Simulation summary

Compound, Space group, Functional, Result
Na5SrNbP4, No. 9, r2SCAN shifted to the HSE06 gap, refractive index at long wavelengths 2.58; electronic permittivity 6.66; refractive index at 589 nm 3.28; birefringence at long wavelengths 0.078; birefringence at 589 nm 0.210; onset of direct absorption at 1 per μm 2.12 eV
ZrTi2Pd4Sb4, No. 121, r2SCAN shifted to the HSE06 gap, refractive index at long wavelengths 4.19; electronic permittivity 17.5; refractive index at 589 nm 5.34; birefringence at long wavelengths 0.001; birefringence at 589 nm 0.804; onset of direct absorption at 1 per μm 1.54 eV
Ca2SnO4, No. 74, r2SCAN shifted to the HSE06 gap, refractive index at long wavelengths 1.81; electronic permittivity 3.27; refractive index at 589 nm 1.84; birefringence at long wavelengths 0.041; birefringence at 589 nm 0.044; Abbe number 36
KPrP4O12, No. 15, r2SCAN shifted to the HSE06 gap, refractive index at long wavelengths 1.60; electronic permittivity 2.56; refractive index at 589 nm 1.61; birefringence at long wavelengths 0.028; birefringence at 589 nm 0.029; Abbe number 77
Nb3O7Cl, No. 62, r2SCAN shifted to the HSE06 gap, refractive index at long wavelengths 2.20; electronic permittivity 4.83; refractive index at 589 nm 2.29; birefringence at long wavelengths 0.117; birefringence at 589 nm 0.143; Abbe number 17
C4H8CdO6, No. 14, r2SCAN+rVV10 shifted to the HSE06 gap, refractive index at long wavelengths 1.58; electronic permittivity 2.48; refractive index at 589 nm 1.59; birefringence at long wavelengths 0.145; birefringence at 589 nm 0.153; Abbe number 60
La2YScO6, No. 14, r2SCAN shifted to the HSE06 gap, refractive index at long wavelengths 2.00; electronic permittivity 4.01; refractive index at 589 nm 2.04; birefringence at long wavelengths 0.044; birefringence at 589 nm 0.046; Abbe number 43
Tl3LaTm2Se6, C2/m, r2SCAN+rVV10 shifted to the HSE06 gap, refractive index at long wavelengths 2.73; electronic permittivity 7.44; refractive index at 589 nm 2.99; birefringence at long wavelengths 0.083; birefringence at 589 nm 0.121; onset of direct absorption at 1 per μm 2.83 eV